r²SCAN run on double half-Heusler Ti2Ni2InSb (remark: doubtful) finished: effective mass of electrons = 0.76 m0
BEEF-vdW run on PbAtI (#8) finished: effective mass of electrons = 0.32 m0
r²SCAN run on Ba2Zr3O8 (#12) finished: effective mass of electrons = 1.36 m0
r²SCAN+rVV10 run on MnPd2O6 (#162), nanosheet, 2-layer stack finished: effective mass of electrons = 0.85 m0
r²SCAN run on HgN2 (#12) finished: effective mass of electrons = 0.22 m0
PBEsol run on BaSrZr2O6 (#44) finished: effective mass of electrons = 0.65 m0
r²SCAN run on Rb2ZnGe (#63) finished: effective mass of electrons = 0.35 m0
r²SCAN+D3(BJ) run on SbSe2 (#12), nanosheet, 2-layer stack finished: effective mass of electrons = 0.38 m0
r²SCAN run on CaYCuTe3 (P21/m) finished: effective mass of electrons = 0.38 m0
vdW-DF2 run on K4InBr2Cl3 (#12) (remark: doubtful) finished: effective mass of electrons = 0.70 m0
r²SCAN+D3(BJ) run on Zr3S2Se4 (C2/m), sheet, 2 layers (remark: doubtful) finished: effective mass of electrons = 0.45 m0
rVV10 run on Ga4TeSeS2 (Pm) finished: effective mass of electrons = 0.12 m0
HSE12 run on HfZrTi6Pd8In4Sb4 (#5) (remark: doubtful) finished: effective mass of electrons = 0.83 m0
PBEsol run on BaCdOS (#186) finished: effective mass of electrons = 0.24 m0
r²SCAN run on Lu8O8H5F3 (#160) finished: effective mass of electrons = 1.96 m0
LDA run on In2Se2S3 (#12) finished: effective mass of electrons = 0.21 m0